| Compound | Functional | Remark | Result |
|---|---|---|---|
| Na/ZnSe(110) interface | r2SCAN with HSE06 band edges | this method failed a lab check: a barrier's change between two contacts on one III–V crystal; this method failed a lab check: a barrier's change between two nitrides or other such compounds on Si or Ge | n-type Schottky barrier height 0.34 eV; p-type Schottky barrier height 1.95 eV |
| tetragonal CuAl$_{2}$(110) on hexagonal Os(0001) | r2SCAN+rVV10 | - | work of interfacial separation 4.71 J m⁻²; shortest interatomic distance across the interface 2.56 Å; interfacial contact potential -0.98 eV |
| PdCu3 on SiGe(110) | r2SCAN with HSE06 band edges | this method failed its lab check | n-type Schottky barrier height 0.69 eV; p-type Schottky barrier height 0.35 eV |
| Ag(001)/TiSi-terminated Ti$_{5}$Si$_{3}$(10$\bar{1}$1) interface | r2SCAN+rVV10 | - | work of separation (WoS) 2.38 J m⁻²; adhesion work (no more than twice the surface energy of the metal) 2.38 J m⁻²; equilibrium contact angle 33 degrees; interfacial distance 1.45 Å |
| cubic GaN(100)/cubic ScN(100) interface | r2SCAN+rVV10 with HSE06 band edges | - | hole barrier from GaN into ScN -0.67 eV; electron barrier from ScN into GaN 1.41 eV |
| Be/Ge(110) interface | r2SCAN meta-GGA | - | interfacial energy 1.66 J m⁻² |
| CuAu(101)/ReB$_{2}$(10$\bar{1}$0) interface | r2SCAN+rVV10 | - | work of separation (WoS) 3.23 J m⁻²; adhesion work (no more than twice the surface energy of the metal) 2.81 J m⁻²; equilibrium contact angle 0 degrees; interfacial distance 2.04 Å |
| hexagonal LaZn$_{5}$(0001) on cubic ZrO$_{2}$(111) | r2SCAN+rVV10 | this method failed a lab check: work of separation | work of interfacial separation 0.86 J m⁻² |